Computed values

| formula | case | theory | remark | result |
|---|---|---|---|---|
| pristine α-Al$_2$O$_3$(1$\bar{1}$02) | C atom (bonded to 3 H and C; one of 2 alike) of intact adsorbed acetylacetone (enol), surface coverage 0.82 nm⁻² | HSE06 ΔSCF on r2SCAN+rVV10 geometries | not checked against measurements; at best metastable, as a reacted form is lower | core-level C 1s binding-energy shift relative to C bonded to 3 H and C in gaseous Hacac, a mean over 2 such atoms 0.32 eV |
| Pt(111), with a quarter layer of O in fcc hollows (2×2) | C atom (in C5H4N; bonded to H, N and C) of reacted pyridine (split into C5H4N (on O and Pt) and H (on Pt)), coverage 0.94 per nm² | RPBE ΔSCF on r2SCAN+rVV10 geometries | not checked against measurements; other products may be lower | core-level C 1s binding-energy shift (relative to C bonded to H, N and C in gaseous pyridine, after adding the adsorbate-free surface's work function) -1.04 eV |
| bare monoclinic HfO2(001) | C atom (in C6H15O3Si; bonded to 2 H, O and C; C-O 1.49 Å, C-C 1.50 Å) of reacted Si(OEt)4 (split into C6H15O3Si (on Hf and O) and C2H5O (on Hf)), coverage 0.95 per nm² | r2SCAN ΔSCF on r2SCAN+rVV10 geometries | not checked against measurements; the surface is metastable, as it has a lower form; other products may be lower | C 1s CLS relative to the free Si(OEt)4 molecule, C bound to 2 H, O and C 0.93 eV; initial-state part of the C 1s shift (relative to C bonded to 2 H, O and C in gaseous Si(OEt)4) 2.30 eV; final-state (screening) part of the C 1s shift (relative to C bonded to 2 H, O and C in gaseous Si(OEt)4) -1.37 eV |
| bare AlN(10-10) | C atom (in C6H18N3Ti; bonded to 3 H and N; C-N 1.47 Å; one of 5 alike) of the adsorbed product of the step Ti(NMe2)4 → Ti(NMe2)3* + NMe2*, coverage 1.08 per nm² | HSE06 ΔSCF on r2SCAN+rVV10 geometries | not checked against measurements; the product may have lower forms | shift of the C 1s binding energy relative to C bonded to 3 H and N in gaseous Ti(NMe2)4, mean over 8 alike atoms -0.01 eV |
| uncovered (111) face of iridium | C atom (in a molecule with no bond to the surface; bonded to 3 H and C; one of 4 alike) of intact adsorbed SiH3(NiPr2), surface coverage 0.98 nm⁻² | r2SCAN ΔSCF on r2SCAN+rVV10 geometries | not checked against measurements; at best metastable, as a reacted form is lower | E$_B$(C 1s) + Φ(adsorbate-free surface) − E$_B$(C 1s, C bonded to 3 H and C in SiH$_3$(NiPr$_2$) gas) -1.24 eV; ΔBE_initial(C 1s) vs C bonded to 3 H and C in gas-phase SiH$_3$(NiPr$_2$) (adsorbate-free surface WF added) 0.70 eV; C 1s binding-energy shift due to final-state screening (relative to C with bonds to 3 H and C in SiH$_3$(NiPr$_2$) vapour, after adding the adsorbate-free surface's work function) -1.94 eV |
| OH-terminated bixbyite Y$_2$O$_3$(111) with a bridging OH density of 3.1 nm⁻² | C atom (in C5H7O2; bonded to H and 2 C) of reacted acetylacetone (enol) (split into C5H7O2 (on Y) and H (on O)), surface coverage 0.52 nm⁻² | HSE06 ΔSCF on r2SCAN+rVV10 geometries | not checked against measurements; other products may be lower | C 1s core-level shift with respect to the C bound to H and 2 C atoms in gaseous Hacac -1.56 eV |
| O-precovered Ru(0001) (0.25 ML, hcp sites, 2×2) | C atom (bonded to 3 H and N; C-N 1.46 Å) of intact adsorbed Hf(NEtMe)4, surface coverage 0.57 nm⁻² | r2SCAN ΔSCF on r2SCAN+rVV10 geometries | not checked against measurements; the hole is probably overscreened in this small cell; a charge-transfer final state, so the main line may lie higher | core-level C 1s binding-energy shift (relative to C bonded to 3 H and N in gaseous Hf(NEtMe)4, a mean over 4 such atoms, after adding the adsorbate-free surface's work function) 0.74 eV; final-state (screening) part of the C 1s shift (relative to C bonded to 3 H and N in gaseous Hf(NEtMe)4, a mean over 4 such atoms, after adding the adsorbate-free surface's work function) -1.18 eV |
| hydroxylated hexagonal La2O3(0001), with 10.0 OH per nm² | C atom (in C6H17HfN2O; bonded to 3 H and C; one of 2 alike) of the adsorbed product of the step O-Hf(NEtMe)3* + H2O → O-Hf(NEtMe)2(OH)* + HNEtMe (earlier: Hf(NEtMe)4 binds at O-H and loses NEtMe as HNEtMe), coverage 0.83 per nm² | HSE06 ΔSCF on r2SCAN+rVV10 geometries | not checked against measurements; one of several forms of this termination; the surface is metastable, as it has a lower form; the product may have lower forms; a little less sure, as it converged slowly | ΔBE(C 1s) vs. C bonded to 3 H and 1 C in Hf(NEtMe)4(g) -1.37 eV |
| bare Cu(100) | C atom (bonded to H and 2 C, and to Cu of the surface; one of 3 alike) of intact adsorbed pyridine, coverage 0.99 per nm² | PBEsol ΔSCF on r2SCAN+rVV10 geometries | not checked against measurements | core-level C 1s binding-energy shift (relative to C bonded to H and 2 C in gaseous pyridine, a mean over 3 such atoms, after adding the adsorbate-free surface's work function) -1.83 eV |
| adsorbate-free β-Si$_3$N$_4$(0001) | C atom (bonded to 3 H and Si, and to Si of the surface) of intact adsorbed SiMe4, surface coverage 0.67 nm⁻² | r2SCAN ΔSCF on r2SCAN+rVV10 geometries | not checked against measurements; the surface is metastable, as it has a lower form; at best metastable, as a reacted form is lower | core-level C 1s binding-energy shift (relative to C bonded to 3 H and Si in gaseous SiMe4) 0.62 eV; initial-state part of the C 1s shift (relative to C bonded to 3 H and Si in gaseous SiMe4) 2.26 eV; final-state (screening) part of the C 1s shift (relative to C bonded to 3 H and Si in gaseous SiMe4) -1.64 eV |
| adsorbate-free β-Ga$_2$O$_3$(010) | C atom (bonded to 3 H and Si; C-Si 1.88 Å) of intact adsorbed SiMe2(NMe2)2, surface coverage 0.73 nm⁻² | PBEsol ΔSCF on r2SCAN+rVV10 geometries | not checked against measurements; the surface is metastable, as it has a lower form; at best metastable, as a reacted form is lower | C 1s photoemission peak shift on the binding-energy scale, taking C coordinated to 3 H and one Si in vapor-phase SiMe2(NMe2)2 as zero 1.47 eV |
| nitrided SiO$_2$ on the 4H-SiC{0001} faces | C atom (bonded to 4 Si at 1.79 to 1.86 Å; 2.7 Å from the defect's centre; 1.6 Å into the 4H-SiC from the interface at the Si face (0001) of 4H-SiC) at interstitial H (charge 0; spin moment 1 μB; 1.1 Å into the amorphous SiO2 from the interface at the Si face (0001) of 4H-SiC) in a stack | PBEsol ΔSCF on HSE06 geometries | atoms' shifts narrowly missed their lab check; one small model of the interface; the mean of any spin-split line | E$_B$(C 1s) − ⟨E$_B$⟩(C 1s inside defect-free 4H-SiC) -0.68 eV |
| hydrogen-passivated Si(100)-2×1 surface with a single H on every dimer atom | C atom (in C5H5Ni; bonded to H, 2 C and Ni; one of 5 alike) of the adsorbed product of the step Si-H* + NiCp2 → Si-Ni(C5H5)* + CpH, surface coverage 0.85 nm⁻² | HSE06 ΔSCF on r2SCAN+rVV10 geometries | not checked against measurements; the product may have lower forms; less sure, as electrons probably drifted into a level that the hole pulls down | XPS chemical shift of C 1s vs. C bonded to 4 H in CH$_4$(g) -1.60 eV |
| ZnO(10$\bar{1}$0) (wurtzite, clean surface) | C atom (in C2H6Al; bonded to 3 H and Al, and to Zn of the surface) of the adsorbed product of the step AlMe3 → AlMe2* + Me*, surface coverage 0.75 nm⁻² | HSE06 ΔSCF on r2SCAN+rVV10 geometries | not checked against measurements; the product may have lower forms | C 1s core-level shift (CLS) referenced to C coordinated by 3 H and Al in the free AlMe3 molecule -0.38 eV |
| uncovered (110) face of molybdenum | C atom (bonded to H, 2 C and Ru, and to Mo of the surface; C-C 1.44 to 1.49 Å, C-Ru 2.18 Å, C-surface Mo 2.46 Å) of intact adsorbed (benzene)(1,3-cyclohexadiene)ruthenium, surface coverage 0.89 nm⁻² | RPBE ΔSCF on r2SCAN+rVV10 geometries | not checked against measurements; partly dissociated, with a bond stretched by over 18% | core-level C 1s binding-energy shift (relative to C bonded to H, 2 C and Ru in gaseous Ru(C6H6)(chd), 1.42, 1.43 and 2.13 Å from its heavy neighbours, after adding the adsorbate-free surface's work function) -0.57 eV |
| Si0.5Ge0.5(100), with OH on each dimer's Si and H on its Ge, on alternate sides of the row | C atom (in C2H4; bonded to 2 H and C, and to Ge of the surface) of reacted C2H4 (inserted into a surface Ge-Si bond), coverage 0.82 per nm² | HSE06 ΔSCF on r2SCAN+rVV10 geometries | not checked against measurements; one random arrangement of the alloy; other products may be lower | C 1s binding energy shift relative to C bonded to 2 H and C in gas-phase C$_2$H$_4$ -2.27 eV |